SiSF8 [R3m, rhombohedral] was studied in HSE06+D3, where its net magnetization equals 0.00 μ_B/atom.